Calculated properties

[PBEsol+SOC] MnCoSn2 (P6/mmm), collinear up-up-down state (remark: doubtful): energy relative to the ferromagnetically initialized state = 106.5 meV per Mn atom